Formula  Space group  Method  Result  lab value
intermetallic Ti4InBi  Cmmm  DFT-r2SCAN  density of states at the Fermi energy 0.78 per eV per atom  -
Na2CrO4·4H2O  P21/c  r2SCAN shifted to the HSE06 gap  index of refraction for 589 nm light polarized perpendicular to the bc-plane 1.66; b-axis refractive index at 589 nm 1.67; refractive index along the c axis at 589 nm 1.70  Na2CrO4(H2O)4 (phase not stated): refractive index 1.561 (at 589 nm, greatest principal value), refractive index 1.321 (at 589 nm, least principal value)
potassium sodium vanadium iodide (K3Na3VI8)  R-3m  r2SCAN+U+rVV10  mean Bader effective charge QB of K 0.82 e; mean Bader effective charge QB of Na 0.87 e; mean Bader effective charge QB of V 1.25 e; mean Bader effective charge QB of I -0.79 e  -
lanthanum zinc phosphide (LaZn3P3)  Pnma  DFT-r2SCAN  me*[001] 0.28 m_e; me* along b 0.29 m_e; electron m* (∥ a) 0.63 m_e  -